First-principles data

compound; symmetry; case; method; remark; result
Ba2AuCuAs2; P-6m2; Pb substituting for Cu (PbCu), 1 of 4 replaced; DFT-LDA; -; density of states within about 0.4 eV of the Fermi energy 0.284 states/eV per atom
Sc4CoZnGa2; R-3m; -; vdW-DF2; -; "density of states within about 0.4 eV of the Fermi energy 0.623 states/eV per atom; spin polarization near EF 4.87 %; maximum local spin moment 1.073 μ_B"
Y2Sc2GaN5; R-3m; neutral interstitial Sc (Sc_i), relative to the pure elements, supercell of 30 atoms; AM05; doubtful: it includes the strain energy of another functional's geometry; E_f 0.69 eV
MnSnSe4; C2/m; -; r2SCAN+rVV10; -; magnetization M 0.49 μ_B/atom
Hf3Ge2; P4/mbm; vanadium substituting for Ge, 1 of 12 replaced; DFT-LDA; doubtful: it includes the strain energy of another functional's geometry; substitution energy E_sub 2.79 eV
La8AsSe4S3; R-3m; neutral La vacancy (next to 1 As, 2 S and 3 Se), 32-atom cell; v2-sregTM; -; density of states within about 0.4 eV of the Fermi energy 0.476 states/eV per atom
Zr3CoNi2Al3; -; (10-10) film, about 12 Å thick (on the ordered crystal's own axes), with Pd for the outermost Ni; HSE06 hybrid DFT; -; density of states within about 0.2 eV of the Fermi energy 0.516 states/eV per atom
Pd2Ni6N; Fm-3m; (111) slab, thickness t = 16.9 Å; HSE06 hybrid DFT; doubtful: it includes the strain energy of another functional's geometry; surface energy per unit area 1.72 J/m^2
MnHfAs2O8; I-4m2; neutral O vacancy (VO) (3-fold site), 36-atom host supercell; HSE06 hybrid DFT; not the ground state; "theoretical widest band gap in the vicinity of the Fermi level 3.436 eV; theoretical energy separation between the highest filled and lowest empty states 3.436 eV; net spin magnetization integrated over the cell 15 μ_B; maximum local spin moment 4.474 μ_B"
Ca3SiO; Pm-3m; P substituting for Si, 1 in 7; BEEF-vdW; doubtful: it includes the strain energy of another functional's geometry; substitution energy E_sub -0.72 eV
Ti2RhN; R-3m; (11-20) surface, 4.4 Å film; r2SCAN meta-GGA; -; workfunction 3.71 eV
BaPtGa3; I4mm; (100) surface, 11.2 Å film; HSE06 hybrid DFT; doubtful: it includes the strain energy of another functional's geometry; surface energy per unit area 0.84 J/m^2